Calculated properties

Q: What does PBEsol ΔSCF on r2SCAN+rVV10 geometries give for a surface Ir atom (bonded to H and 9 Ir; level with the adsorbate-free surface's top heavy atom) beside intact adsorbed SiH2(NEt2)2 on bare Ir(111) (coverage 0.63 per nm²) (remark: its lab check passed, but had no case like this; at best metastable, as a reacted form is lower)?
A: The core-level Ir 4f7/2 binding energy (from the Fermi level, calibrated to one measured line) is 60.47 eV and the core-level Ir 4f7/2 binding-energy shift (relative to the substrate's own line) is -0.34 eV.